Task: estimate the optB88-vdW//rev-vdW-DF2 result for the reaction Zn(iPr-amd)* → Zn* + iPr-amd* on Cu(111) (iPr-amd: N,N'-diisopropylacetamidinate) (remark: this method puts whole depositions too far uphill).
Answer: reaction energy (each species adsorbed separately) 0.39 eV

Q: What does PBEsol on rescaled r2SCAN geometries give for a free-standing 0.66 nm thick (111) film of Rh (Fm-3m) (3 atomic layers, with 8 F atoms/nm² adsorbed in an ordered layer on the top face, 300 K, current along [1-21]) (remark: not checked against measurements)?
A: The ballistic conductance per width (Fermi level shifted by -0.2 eV) is 14.6 G₀/nm, the ballistic conductance per width (Fermi level shifted by -0.1 eV) is 15.0 G₀/nm, the ballistic conductance per width (Fermi level shifted by +0.1 eV) is 13.3 G₀/nm and the ballistic conductance per width (Fermi level shifted by +0.2 eV) is 14.1 G₀/nm.

Q: What does optB88-vdW//rev-vdW-DF2 give for decomposition of surface-bound BBB to B2* and B* on Ru/Si-terminated CsCl-type RuSi (110) (remark: the same calculation in rev-vdW-DF2 missed its lab check; the surface itself rearranges; the saddle has no imaginary mode on a rigid slab)?
A: The activation barrier from the adsorbed reactant is 1.29 eV.

Q: What does DFT-r2SCAN give for O_i defect in amorphous In-Ga oxide, cation ratio In:Ga = 3:1 (at a site where it rests at charge 0 as a peroxide ion, with O bonded to In at 2.18 Å, In at 2.20 Å, In at 2.37 Å, and O bonded to Ga at 2.14 Å, In at 2.19 Å, Fermi level at the conduction band minimum, against ½O2) (remark: a learned potential made the glass; not checked against measurements, and a related check on crystals missed; a single hole may be bound too weakly; one site in one model)?
A: The formation energy (charge -1) is 1.10 eV.

Task: estimate the LC-ωPBE-D3(BJ)/SMD//B3LYP-D4 result for the breaking of the Si-O bond in a cluster model of SiO2, Si(OSiH3)2(OH)-OSiH3, on reaction with H3PO4 in the aqueous phase (microsolvated by 3 additional waters, etchant at 1 mol L⁻¹, second alternative to the lowest-energy path found, associative mechanism) (remark: this method missed its lab check).
Answer: Gibbs energy barrier at 25 °C (largest rise from the reactants or any minimum reached first) 86.8 kJ/mol

Q: What does PBEsol on r2SCAN+rVV10 geometries give for rutile-type TiO2 with 2 substitutional Al on the Ti sublattice and 1 vacancy on the O sublattice per 8-formula-unit cell (film orientation: (110), strain: 50% of that for lattice match to RuO2, configuration: lowest-energy found, space group: Cm, axes: ideal rutile (a ≤ b)) (remark: not checked against measurements)?
A: The mean Born effective charge of O along a is -2.56 e, the mean Born effective charge of O along b is -2.56 e and the mean Born effective charge of O along c is -2.99 e.

Task: estimate the DFT-r2SCAN result for a Zn atom (bonded to 4 O; 3.50 Å from the defect) at an O vacancy (charge 0; the missing O was bonded to 2 In and 2 Zn; nearest metals Zn at 2.1 Å, In at 2.3 Å, Zn at 2.3 Å, In at 2.5 Å and Zn at 2.9 Å) in amorphous In-Ga-Zn-O (In:Ga:Zn = 5:1:6) (remark: not checked against measurements; a learned potential made the glass; it may ionize in a larger cell; with the core hole its sign may differ).
Answer: initial-state Zn 1s binding-energy shift (relative to its element's mean in the defect-free film) 0.19 eV and initial-state Zn 1s binding-energy shift (relative to the same atom without the defect) 0.27 eV

Q: What does r2SCAN + transition-state theory with r2SCAN vibrations give for the Al vacancy on Al/Li-terminated L12 Al3Li(110) (top atoms shifted to the lowest form found in the cut's own cell) (remark: this method missed its lab check on pure metals' adatoms; this form of the face wouldn't be stable in equilibrium)?
A: The log10 of the defect's own diffusion coefficient in cm²/s at 300 °C (along [001]) is -8.9.